Within DFT (LDA), Ba8ScHf3Ta4O24 (Pm-3m, cubic) (compare: mixture) is found to have a V0 (LDA) of 13.52 Å^3/atom and a LDA formation energy of -3.512 eV/atom.

Within DFT-r2SCAN, K8Sr8PbSn7HCl38F (P1, triclinic) is found to have a mean atomic volume of 27.1 Å^3/atom.

Mg17Ga12 (I-43m, cubic) was studied in DFT-r2SCAN, where its shear modulus of elasticity equals 20 GPa and its elastic modulus (E) equals 53 GPa.

Sr6Ru5O18 (R-3) was studied in DFT-r2SCAN, where its maximum magnetic moment on an individual atom equals 1.33 Bohr magnetons, its saturation magnetic polarisation Js equals 0.00 T, its magnitude of the spin polarisation of the Fermi-level density of states equals 0.00 % and its magnetic energy difference ΔE = E_other − EFM (lowest-energy other order) equals -51 meV per magnetic atom.

The (131) surface of SmCoGe2 (Cmcm) was studied in DFT-r2SCAN, where its r²SCAN adsorption energy E_ads of molecularly adsorbed CH4 equals -0.22 eV.

Sc5Ru3 (P63/mcm, hexagonal) was studied in DFT-r2SCAN, where its bulk modulus K equals 105 GPa.

Within r2SCAN+rVV10, an interstitial H atom (H(i)) in pyrite-type palladium diarsenide is found to have a H binding energy (one added atom) of -0.95 eV, an excess volume of the cell with one added H atom over the pristine cell of 8.3 Å3 and a difference in total cell magnetic moment (with minus without one interstitial H atom) of 0.00 Bohr magnetons.

Within DFT-r2SCAN, CaSc4Al6O16 (C2/m, monoclinic) is found to have a ΔEf of -3.48 eV/atom.

Within DFT-r2SCAN, Pb7Hf3O20 (P2/c, monoclinic) is found to have a mean atomic volume of 13.2 Å^3/atom.

Within DFT-r2SCAN, barium digermanate(001) (Cmce, orthorhombic) is found to have a valence band maximum below the vacuum level of 5.02 eV.

Within DFT-HSE06, Ge5SiAs4 (C2/m) is found to have a theoretical smallest direct gap of 1.93 eV and a theoretical electronic band gap Eg with SOC included of 1.81 eV.

Mg3BeTe4 (Pmn21, orthorhombic) was studied in DFT-r2SCAN, where its crystallographic density Dx equals 4.00 g/cm3, its ΔE vs. competing phases equals 27 meV atom⁻¹ and its cohesive energy per atom equals 3.14 eV/atom.

Sr4Sb6O19 (I23) was studied in a learned potential, on slabs that it relaxed and DFT didn't, where its weighted surface energy ⟨γ⟩ from the Wulff construction (slabs optimised with an ML potential, not with DFT) equals 1.50 J m-2, its Wulff area fraction of the main facet family from slabs relaxed with a machine-learning potential but not with DFT equals 46 %, its Wulff shape flatness (MLIP-relaxed slabs, no DFT relaxation) equals 1, its elongation of the equilibrium crystal shape from slabs relaxed with a machine-learned potential rather than DFT equals 1 and its equilibrium morphology sphericity (slabs optimised by ML potential, not by DFT) equals 0.97.

Within learned potential, on a structure that it relaxed and DFT didn't, Ti3MoGa4(110) (I4/mmm, tetragonal) is found to have a CO adsorption energy from a machine learning potential (structure relaxed with that potential, not DFT) of -1.56 eV.

Within r2SCAN+rVV10, BiNb2S4(100) (Pmc21, orthorhombic) is found to have a work function Φ of 4.35 eV.

BeB10C4(001) (C2, monoclinic) was studied in DFT-r2SCAN (remark: may be polar), where its surface energy σ equals 2.37 J m-2.

Within DFT-r2SCAN, C49 hafnium disilicide is found to have a shear modulus of elasticity of 102 GPa and an elastic modulus (E) of 244 GPa.

silver tantalate (R-3c, rhombohedral) was studied in DFT-HSE06, where its total magnetic moment per atom equals 0.00 μB/atom.

Within DFT-r2SCAN, Mn4Sc3HfTi8O24 (R3, rhombohedral) is found to have a crystallographic density Dx of 4.94 g/cm3, a ΔE vs. competing phases of 58 meV atom⁻¹, a cohesive energy per atom of 6.53 eV/atom and a total DOS at the Fermi energy of 0.20 per eV per atom.

Within DFT-r2SCAN, Hf2Zn2GeSi (C2/m, monoclinic) is found to have a hydrogen adsorption energy calculated with the r²SCAN functional of -0.50 eV.

ScFe(110) (Pm-3m, cubic) was studied in DFT-r2SCAN, where its surface energy σ equals 0.71 J m-2.

Within DFT-r2SCAN, the (100) surface of NaCaBiMoO6 (Pna21) is found to have a surface energy σ of 0.35 J m-2.

Fe2Co (P-3m1, trigonal) was studied in DFT-r2SCAN, where its average energy of a set of vacancies equals 1.88 eV.

Within DFT-r2SCAN, Mn4Ni9Hg6 (P4/m, tetragonal) is found to have a ΔEf of 0.01 eV/atom.

Er2GeI2 (R-3m, rhombohedral) was studied in DFT-HSE06 (remark: 4f levels left out), where its theoretical smallest direct gap equals 0.98 eV and its theoretical electronic band gap Eg with SOC included equals 0.39 eV.

Sc3Mn4Fe14In4Sn14 (Amm2, orthorhombic) was studied in DFT-r2SCAN, where its maximum magnetic moment on an individual atom equals 3.39 Bohr magnetons, its saturation magnetic polarisation Js equals 0.00 T, its magnitude of the spin polarisation of the Fermi-level density of states equals 0.00 % and its magnetic energy difference ΔE = E_other − EFM (lowest-energy other order) equals -8 meV per magnetic atom.

ZnSi2N2 (Pbca, orthorhombic) was studied in r2SCANh, where its theoretical energy band gap equals 1.00 eV.

TmNb3MoS8(0001) (P63/mmc, hexagonal) was studied in DFT-r2SCAN (remark: may be polar), where its surface energy σ equals 0.98 J m-2.

Within DFT-r2SCAN, AlW2O6 (P-1, triclinic) is found to have a ΔEf of -2.46 eV/atom.

Within DFT-HSE06, Ba2CdHfO5 (Ima2, orthorhombic) is found to have a theoretical smallest direct gap of 3.49 eV.

Within DFT-PBEsol, K2La5In2Te6 (P-3m1, trigonal) is found to have a mean atomic volume of 34.4 Å^3/atom.

Sc37Si30S7 (Cmm2, orthorhombic) was studied in DFT-r2SCAN, where its total magnetic moment per atom equals 0.00 μB/atom.